crystal; space group; system; theory; remark; result
α-AlF3(01-12) at its fivefold site; -; ligand transfer F* + Sn(acac)2 → acac* + SnF(acac), which hands acac to a top Al atom (originally bonded to 5 F), 1.92 nm² cell; r²SCAN+rVV10; "the saddle covers only a later part of the step; the saddle may be that of another motion"; "O-Al distance at the transition state (a bond that the reaction forms) 1.79 Å; Sn-F distance at the transition state (a bond that the reaction forms) 2.22 Å; Sn-O distance at the transition state (a bond that the reaction breaks, shorter of two) 2.35 Å; Sn-O distance at the transition state (a bond that the reaction breaks, longer of two) 4.33 Å; F-Al distance at the transition state (a bond that the reaction breaks) 1.71 Å; lower bound on the transition state's imaginary frequency 41 cm-1"
amorphous SiO₂ with 4.1 OH/nm²; -; "reaction O-Si(nPr)(OMe)2* + H2O → O-Si(nPr)(OH)(OMe)* + MeOH (co-reactant's ligand exchange; following O-H* + Si(nPr)(OMe)3 → O-Si(nPr)(OMe)2* + MeOH; the grafted Si is bonded to one O of the surface), 1.45 nm² cell"; transition-state theory on HSE06-D3(BJ)//r²SCAN+rVV10; "r2SCAN+rVV10 missed its lab check on barriers; one patch of a glass that a learned potential made"; "log10 of the rate constant of crossing the barrier in s⁻¹ (from the adsorbed state, 300 °C) 3.2; log10 of the rate constant of crossing the barrier in s⁻¹ (from the adsorbed state, 400 °C) 4.4"
P at the (10-13)[1-210] symmetric tilt grain boundary in hcp Ru; -; substituting for Ru, 1.5 solute atoms per nm²; r2SCAN; -; "shortest P-Ru distance 2.40 Å; Bader charge of the P solute -0.34 e; expansion normal to the boundary, relative to the clean one -0.04 Å"
the aqueous cleavage of the Si-N bond of Si(OH)3-N(SiH3)2 (a cluster model of silicon nitride) by water (helped by H2SO4); -; 3 further explicit waters, etchant at 1 mol/L, its parts already together, associative path; PBE0-D3(BJ)/SMD//B3LYP-D4; "this method missed its lab check; the change with temperature is unreliable; ωB97M-V's Si-N barriers are far below those from measured etch rates"; "log10 of the Eyring rate per bond in s⁻¹ (80 °C, 1 mol/L of preassociated etchant) 3.1; log10 of the Eyring rate per bond in s⁻¹ (160 °C, 1 mol/L of preassociated etchant) 3.1"
3C-SiC; F-43m; Co on Si's site; r²SCAN with HSE06 band edges; "less sure for a partly filled d or f shell; this method missed its lab check"; "transition level above valence band (+1/0) 1.41 eV; transition level below conduction band (+1/0) 0.81 eV; transition level above valence band (0/-1) 1.83 eV; transition level below conduction band (0/-1) 0.39 eV"
otherwise H-covered Si(001)-2×1; -; gain peak (mostly the symmetric Si-H stretch of SiH3 bonded to Ge) in the infrared difference spectrum (after less before, reacting groups only, field normal to the surface, 20 cm-1 line width) of the step Si2H6(g) → SiH3* + SiH3* (at the two atoms of one dimer (bare Ge and bare Ge)), 2.4 nm² cell; r²SCAN+rVV10; "not checked against measurements; this method's intensities are noisy on Si and Ge, and weak ones by twofold or more; the product may have lower forms"; infrared intensity gained (per cell, as that of one line of the same height) 50 km/mol
gaseous TaO(NH2)2⁻; -; singlet, anion of: diamidooxotantalum; ωB97X-D3(BJ); -; "Ta-O distance 1.739 Å; Ta-N distance (center to ligand) 2.029 Å; N-Ta-N angle 137 degrees; N-Ta-O angle 111 degrees"
M-phase (P21/c) HfO₂ (110) film with 8 layers of metal ions and vacuum on both sides; -; with 4 H2O taken up on each face per 38 Å² cell; r²SCAN+rVV10; not checked against measurements; "mean cation Bader charge in cation layer 1 (counted from the surface, mean of both faces) 2.67 e; mean cation Bader charge in cation layer 2 (counted from the surface, mean of both faces) 2.66 e; mean cation Bader charge in cation layer 3 (counted from the surface, mean of both faces) 2.66 e; mean cation Bader charge in cation layer 4 (counted from the surface, mean of both faces) 2.66 e"
the gas-phase protolysis SiF4 + HCl → SiClF3 + HF; -; -; transition-state theory with Eckart tunneling on r²SCAN-D4//ωB97X-D3(BJ); the same calculation in ωB97M-V missed its lab check on rates; "log10 of the rate constant in cm³ molecule⁻¹ s⁻¹ (100 °C, high-pressure limit) -32.3; log10 of the rate constant in cm³ molecule⁻¹ s⁻¹ (200 °C, high-pressure limit) -28.2; log10 of the rate constant in cm³ molecule⁻¹ s⁻¹ (300 °C, high-pressure limit) -25.4; log10 of the rate constant in cm³ molecule⁻¹ s⁻¹ (400 °C, high-pressure limit) -23.4"
low-density a-InGaZnO₄ (ρ = 5.24 g/cm³); -; "O atom (bonded to 1 In and 2 Ga; 3.05 Å from the defect) at interstitial H (charge -1; as H on metal; nearest metals Zn at 1.7 Å, Zn at 1.8 Å, In at 3.1 Å, In at 3.4 Å and Zn at 3.7 Å)"; r2SCAN; "not checked against measurements; a learned potential made the glass; the structure isn't a minimum in HSE06; usually not the lowest form at this charge; includes a lasting rearrangement of the glass; without the cell's charged background, about 0.2 eV higher per unit of positive charge; with the core hole its sign may differ"; "initial-state O 1s binding-energy shift (relative to its element's mean in the defect-free film) 0.41 eV; initial-state O 1s binding-energy shift (relative to the same atom without the defect) 0.00 eV"
reaction Co(iPr-amd)2* → Co(iPr-amd)* + iPr-amd* on Co/Si-terminated CoSi(100); -; iPr-amd: N,N'-diisopropylacetamidinate; harmonic transition-state theory on optB88-vdW//rev-vdW-DF2; "the same calculation in rev-vdW-DF2 missed its lab check on barriers; the barrier may be far too high, as the path may not begin at the reactant's lowest pose; only an estimate, as no saddle converged"; "log10 of the backward rate constant in s⁻¹ (300 °C, per site at unit coverages) -6.4; log10 of the reaction probability per collision from the gas (300 °C) 0.0"
shorted SrRuO₃(001)/PbTiO₃(001)/SrRuO₃(001) MFM stack (tetragonal P4mm ferroelectric, SrO electrode termination); -; 17 cation planes thick, ending in TiO2, cubic perovskite SrRuO3 strained to fit the film, abrupt single-domain model, with Hf in place of all the outermost cations at its top interface, polarized toward the top interface; PBEsol on r²SCAN+rVV10 geometries; "not checked against measurements; sensitive to spin; a band edge is near the Fermi level in r2SCAN+rVV10, so carriers may spill into the film; sensitive to spin in the reference capacitor; carriers spilled into the film in r2SCAN+rVV10, so barriers and fields reflect a pinned band edge, not the interface in the reference capacitor"; shift of the top interface's electron barrier from the stoichiometric interface's 0.07 eV
gaseous WCl; -; name: tungsten monochloride; r²SCAN-D4//ωB97X-D3(BJ); "not checked against measurements; includes a large, rough spin-orbit shift"; "vertical ionization energy 8.16 eV; adiabatic ionization energy 7.98 eV; vertical electron affinity 1.26 eV; adiabatic electron affinity 1.28 eV; anion vertical detachment energy 1.36 eV"
isolated system of one neutral cobalt atom and one neutral silver atom; -; lowest electronic state found, relative to the separate atoms; scalar-relativistic PBE0; not checked against measurements; "interaction energy (1.3 Å apart) 35.18 eV; interaction energy (1.4 Å apart) 22.63 eV; interaction energy (1.5 Å apart) 14.35 eV; interaction energy (1.6 Å apart) 8.829 eV; interaction energy (1.8 Å apart) 2.584 eV; interaction energy (2 Å apart) -0.024 eV"
gas-phase reaction InMe2(acac) → InMe2 + acac; -; acac: acetylacetonato; a collision-limit estimate on r²SCAN-D4//PBE0-D3(BJ); not checked against measurements; "log10 of an upper bound on the high-pressure rate constant in s⁻¹ (200 °C) -22.4; log10 of an upper bound on the high-pressure rate constant in s⁻¹ (300 °C) -14.9; log10 of an upper bound on the high-pressure rate constant in s⁻¹ (400 °C) -9.6"
bare Cu(111) surface relative to amorphous Al₂O₃ with 7.2 OH nm⁻²; -; initial uptake of isopropoxodimethylaluminium with no inhibitor, precursor at 10 Pa; transition-state theory on rev-vdW-DF2//r²SCAN+rVV10 (no better than guessing on published processes); "this method missed its lab check on sticking probabilities; first steps on ideal surfaces, not a film's selectivity; one patch of a glass that a learned potential made; the limits are for a further step that takes 1 s or no time; the slab has a lower form; this approach missed its lab check on selectivity; uptake on Al2O3 may be too high; uptake on Cu(111) may be too high"; "lower limit of log10 of the uptake rate on Cu(111) over that on Al2O3 (250 °C) -1.3; lower limit of log10 of the uptake rate on Cu(111) over that on Al2O3 (350 °C) -1.9; upper limit of log10 of the uptake rate on Cu(111) over that on Al2O3 (250 °C) -0.1; upper limit of log10 of the uptake rate on Cu(111) over that on Al2O3 (350 °C) -0.4"